DFT results

N-Ga3 dangling bond near the polar GaN/Si3N4 interfaces, 0.8 Å into the GaN from interface 2, the N face, (000-1), of GaN against Si3N4, total charge 0, reaction: N-H + H′2 → N-H′ + HH′ / r2SCAN+rVV10 (remark: one path at one site in one model; not checked against measurements) / reactant-state energy measured from the neutral passivated site and a gas-phase H2 molecule at infinite separation: 0.01 eV / final-state energy relative to the isolated neutral passivated site and gas-phase H2: 0.01 eV
AlN (P63mc), periodically ordered alloy containing 1 Si_Al per 8 Al lattice sites, wurtzite-type, uncharged Al7SiN8 cell in space group P3m1, under pure shear stress along [-12-10] on (10-10), remaining stresses relaxed / HSE06 on r2SCAN geometries (remark: on a coarse k-mesh that may miss the band edges) / Eg at the highest stress reached in r2SCAN (highest filled to lowest empty state, 0 if the impurity supplies carriers): 0.00 eV
amorphous In-Ga-Zn oxide (In:Ga:Zn = 2:1:1), O atom (bonded to 3 Ga; 2.74 Å from the defect) at an O vacancy holding two H (charge 0; as two H on metals; the missing O was bonded to 2 Ga and 1 Zn; nearest metals Ga at 1.9 Å, Zn at 1.9 Å, Ga at 2.2 Å, Ga at 2.8 Å and In at 3.6 Å) / r²SCAN (remark: such values missed their lab check; a learned potential made the glass; includes a lasting rearrangement of the glass) / C_Q(¹⁷O): 5.15 MHz / electric-field-gradient (EFG) asymmetry η: 0.23
a vacancy of Se in free-standing monolayer MoSSe (Janus 2H) / dielectric-dependent range-separated hybrid r2SCAN (remark: such values missed their lab check) / ε(+1/0) − Ev: -0.01 eV / Ec − ε(+1/0): 2.60 eV / ε(+1/0) vs. vacuum: -6.34 eV / ε(0/−1) − Ev: 1.86 eV / Ec − ε(0/−1): 0.73 eV / ε(0/-1) vs. vacuum: -4.47 eV
low quartz (SiO2), complex formed by substitutional gallium on the silicon site and a hydrogen interstitial defect, charge +1, spin 1/2, about C1 symmetry, nucleus: Ga with 4 O at 1.74 to 1.92 Å, part of the defect, 1.91 Å from the atom with the most spin / HSE06 (remark: HSE06, which gave the structure, may spread the hole too far) / CQ(⁶⁹Ga): -56.9 MHz / EFG asymmetry (Vxx − Vyy)/Vzz: 0.42 / local spin population from Voronoi analysis: -0.007 electrons / s-projected spin magnetization within the atom's PAW sphere: -0.005 electrons / p contribution to the site's PAW-sphere spin magnetisation: -0.010 electrons / d contribution to the site's PAW-sphere spin magnetisation: 0.005 electrons
Ti(CH3NCH2) adsorbed on Si-terminated C49-TiSi2(021) (axes a < c < b) / RPBE//rev-vdW-DF2 (remark: the same calculation in rev-vdW-DF2 missed its lab check) / ΔEf [Ti(s), CH4(g), NH3(g), H2(g) reference]: 1.35 eV
H-covered Si(001)-2×1, reaction Si2H6(g) + H* → Si2H5* + H2(g) (exchange with a surface group; the molecule's Si atom gives one of its own H atoms to the leaving group, and takes the surface's) at a surface Si atom, 2.36 nm² cell / RPBE//r2SCAN+rVV10 (remark: not checked against measurements) / precursor-state adsorption energy before reaction (negative = bound): 0.39 eV / energy change on going from the separated reactants to the separated products: 0.18 eV / reaction energy to the adsorbed product state, referenced to the separated reactants, before desorption: 0.25 eV / desorption energy of the gas-phase product: -0.08 eV
the second transition state in the aqueous cleavage of the Si-C bond of Si(OH)3-CH2SiH3 (a cluster model of SiC or SiCO) by F⁻, 4 further explicit waters, etchant at 1 mol/L, associative path; at this point: Si-C breaks and H transfer / B3LYP-D4/C-PCM / distance between the central Si and the leaving C: 2.799 Å / imaginary frequency (absolute value): 306 cm-1
the gas-phase dissociative ionization e⁻ + GeMe2(OH)2 → GeMe(OH)2 + CH3⁺ + 2 e⁻ / PBE0-D3(BJ)//ωB97X-D3(BJ) (remark: not checked against measurements) / thermodynamic energy threshold E_thr at 0 K: 13.31 eV
Al3Y (P63/mmc), jump of one host Al atom into a neighboring Al vacancy, 2.74 Å jump with fractional vector -0.43, -0.43, 0 / r²SCAN (remark: not checked against measurements) / saddle-point energy relative to the initial state: 0.50 eV
gas-phase reaction Ni(tmeda)Cl2 → Ni(CH3N(CH2)CH2CH2N(CH3)CH3)Cl + HCl, tmeda: tetramethylethylenediamine / PBE0-D3(BJ) (remark: the same calculation in ωB97M-V missed its lab check on main-group barriers; the saddle lies below the separated products; a bond opens before this saddle, over an unknown barrier) / transition-state enthalpy relative to reactants at 298 K, one step: 200.1 kJ/mol / one-step entropy of activation (298 K, 1 bar): 1 J/(mol K)
Nb (Im-3m), free-standing 0.7 nm thick (110) film, 3 atomic layers / r²SCAN (remark: this method missed its lab check on elements' work functions) / work function: 4.63 eV
reaction MoO2F2(g) + CH3OH(g) → Mo(s) + CO2(g) + H2O(g) + 2 HF(g) / r2SCAN+rVV10//rev-vdW-DF2 (remark: this method missed its lab check, putting depositions too far uphill) / ΔE_elec of reaction: 1.28 eV / Gibbs free energy of reaction at 200 °C and 1 bar partial pressure of each gas: 0.07 eV / Gibbs free energy of reaction at 300 °C and 1 bar partial pressure of each gas: -0.17 eV / Gibbs free energy of reaction at 400 °C and 1 bar partial pressure of each gas: -0.41 eV
Ir(111) surface with a 1/4 ML (2×2) oxygen overlayer in fcc hollow sites, Cl atom (in Cl3Si; bonded to Si, and to Ir of the surface) of reacted Si2Cl6 (split into Cl2Si (on Ir and O), Cl3OSi (with O from the slab, on Ir) and Cl (on Ir)), adsorbed at a surface density of 0.98 × 10¹⁴ per cm² / RPBE ΔSCF on r2SCAN+rVV10 geometries (remark: its lab check passed, but had no case like this; other products may be lower) / Cl 2p3/2 BE (vs. EF, one-point calibration to experiment): 199.60 eV
hydroxylated monoclinic HfO2(-111), with 2.3 terminal OH and 2.3 bridging OH per nm², band of the O-H stretch of OH bonded to Hf (one mode per cell) at the reacting site before the step OH* + CF3COOH → O2CCF3* + H2O, 1.3 nm² cell / rev-vdW-DF2 (remark: such values missed their lab check in r2SCAN+rVV10) / harmonic frequency: 3684 cm-1
clean W(110), ordered monolayer of the alkyne C6H10 (R-C≡CH → RCC* + ½ H2, R = butyl), grafting density 3.54 molecules/nm², 1 per simulation cell / rev-vdW-DF2 / no. of gauche bonds in tails: 0 per cell / mean molecule–substrate bond count: 6 per molecule / average distance from the adsorbate's C to the surface W atoms it is bonded to: 2.22 Å
α-Al2O3, oxygen interstitial, most stable geometry for each charge state / HSE06 (remark: not checked against measurements) / minimum eigenvalue of the elastic dipole tensor P(q = -2), electron chemical potential at the VBM (positive for a defect that expands the host): 2.0 eV / middle of the three eigenvalues of the elastic dipole P, charge state q = -2, Fermi level pinned at the VBM, P > 0 for expansion: 26.5 eV / largest principal value of the elastic dipole tensor in charge state -2 with the Fermi level at the VBM (positive for lattice expansion): 28.4 eV
Ti2N (P42/mnm), O(i) diffusion, along the [001] axis of maximum diffusivity / PBEsol + harmonic transition-state theory on rescaled r2SCAN geometries and vibrations (remark: not checked against measurements; one saddle of the network is mostly a move of host atoms, with an assumed prefactor) / log₁₀ D (D in m²/s) at 100 °C: -14.4 / log₁₀ D (D in m²/s) at 400 °C: -11.0 / log₁₀ D (D in m²/s) at 800 °C: -9.4 / activation energy for diffusion from the Arrhenius slope at 400 °C: 0.56 eV / log10 D0 (D0 in m²/s, T = 400 °C): -6.8
gaseous AlH3(thf), name: trihydrido(tetrahydrofuran)aluminium / ωB97M-V without VV10//ωB97X-D3(BJ) (remark: not checked against measurements) / mean static electronic polarizability volume α′: 12.4 Å³
HfSiO4 (I41/amd), C on O's site, with the pure elements as reservoirs / HSE06 (remark: an unsure finite-size correction; not checked against measurements) / formation energy in the +6 charge state with the Fermi level at the valence band maximum: -5.05 eV
aqueous conversion of [In(C5H7NO4)(H2O)3]⁺ (octahedral, singlet, ligand bound by 1 amine N and 2 carboxyl O) to [In(C5H7NO4)(H2O)4]⁺ (pentagonal bipyramidal, singlet, ligand bound by 1 amine N and 2 carboxyl O), balanced by liquid water; ligand, in any protonation state: L-glutamate / ωB97M-V/SMD//B3LYP-D4 with 12 explicit outer waters and a learned potential's vibrations (remark: not checked against measurements; unsure by about 10 kJ/mol) / standard Gibbs energy change at 25 °C: 33.0 kJ/mol
H-covered Si(001)-2×1, reaction SiHCl3(g) + H* → SiHCl2* + HCl(g) (exchange with a surface group; the two bonds swap partners) at a surface Ge atom next to Ge, 2.36 nm² cell / transition-state theory on HSE06-D3(BJ)//r2SCAN+rVV10 (remark: not checked against measurements) / log10(rate/s⁻¹) per free site from the gas at 1 Torr, 400 °C: -8.2 / log10(rate/s⁻¹) per free site from the gas at 1 Torr, 600 °C: -5.8 / log10(rate/s⁻¹) per free site from the gas at 1 Torr, 800 °C: -4.2 / log10(rate/s⁻¹) per free site from the gas at 1 Torr, 1000 °C: -3.0 / lg(k/s⁻¹), adsorbed state → TS, at 400 °C: -0.3 / lg(k/s⁻¹), adsorbed state → TS, at 600 °C: 2.7
clean Rh(111), C atom (bonded to 3 H and N; one of 6 alike) of intact adsorbed HfCp(NMe2)3, adsorbed at a surface density of 1.01 × 10¹⁴ per cm² / r2SCAN ΔSCF on r2SCAN+rVV10 geometries (remark: not checked against measurements) / C 1s binding energy shift with respect to C bound to 3 H and one N in gaseous CpHf(NMe2)3 after addition of the adsorbate-free surface's work function: -0.15 eV / initial-state part of the C 1s shift (relative to C bonded to 3 H and N in gaseous HfCp(NMe2)3, after adding the adsorbate-free surface's work function): 2.27 eV / final-state (screening) part of the C 1s shift (relative to C bonded to 3 H and N in gaseous HfCp(NMe2)3, after adding the adsorbate-free surface's work function): -2.42 eV
LaInO3 with the perovskite structure, Pnma (No. 62), zero-stress lattice, pseudocubic setting a ≤ b ≤ c, mechanically clamped single domain at 0 K / LDA / lowest principal static dielectric constant: 21.6 / second-largest principal static dielectric constant: 23.8 / highest principal value of the static permittivity tensor: 28.6